Computed values

## iron thiogallate (FeGa2S4) (I-42m)
r²SCAN results
average on-site harmonic force constant for iron: 138 N/m
average on-site harmonic force constant for gallium: 178 N/m
average on-site harmonic force constant for sulfur: 151 N/m

## HfMg6O8 (Fm-3m)
r²SCAN results
frequency of the most intense IR-active phonon: 342 1/cm
absolute infrared intensity of the most intense band: 8152 km/mol
total infrared absorption intensity: 9504 km/mol
maximum polar-mode LO frequency ωLO: 698 1/cm